## Ag-Zn-Ga compound Ag3Zn2Ga4 [P3m1]
r2SCAN results
Ga 4p orbital occupancy per atom: 2.2
centre of gravity of the occupied Ga 4p states with respect to the Fermi energy: -4.22 eV

## SrSn(AsO4)2 [C2/m]
r2SCAN results
calculated E_g^dir (with SOC): 3.61 eV

## Sc-Ti-Pd compound ScTi2Pd8 [C2/m]
r2SCAN results
absorption cross section per particle volume (C_abs/V) for a small sphere immersed in water, 400 to 700 nm: 10 μm²/μm³
absorption cross section per particle volume (C_abs/V) for a small sphere immersed in water, 700 to 1350 nm: 4.5 μm²/μm³

## PdInTaO6 [P42nm]
r²SCAN shifted to the HSE06 gap results
calculated onset energy in excess of the band gap E_g: 0.30 eV
direct absorption onset at α = 10 μm⁻¹: 3.18 eV
optical absorption coefficient for vertical transitions at a wavelength of 589 nm: 0.00 per μm
photovoltaic efficiency limit of a 0.5 μm film from direct optical transitions: 6.8 %